We ran transition-state theory on ωB97M-V//r2SCAN+rVV10 on the reaction O-[C3H9Si]* + Co(iPr-amd)2 → O-Co(iPr-amd)* + [C3H9Si]iPr-amd (Co(iPr-amd)2 = bis(N,N'-diisopropylacetamidinato)cobalt) at a full inhibitor layer of (dimethylamino)trimethylsilane (bound by SiMe3(NMe2) + H* → SiC3H9* + C2H7N; 2.8 per nm²) on a-SiO2 (4.1 OH/nm²) (in-plane cell area 1.45 nm², pressure of the gas 10 Pa) (remark: not checked against measurements; a higher saddle may lie on the way; from a constrained structure, not a true saddle; its electronic state is in doubt; one patch of a glass that a learned potential made; the slab has a lower form; with estimated vibrations) and found that its log10 of the net turnover frequency in s⁻¹ at 150 °C, neglecting competing reactions is -27.6, its log10 of the net turnover frequency in s⁻¹ at 250 °C, neglecting competing reactions is -23.8 and its log10 of the net turnover frequency in s⁻¹ at 350 °C, neglecting competing reactions is -21.3.